Simulation summary

| Crystal | Symmetry | Case | Theory | Configuration coordinate displacement ΔQ for the 0/-1 transition [amu^½ Å] | Maximum atomic displacement between charge states 0 and -1 [Å] |
|---|---|---|---|---|---|
| wurtzite AlN | P63mc | Ni on Al's site, net spin 3 μB at charge 0 and 2 μB at charge -1 | r2SCAN | 0.84 | 0.11 |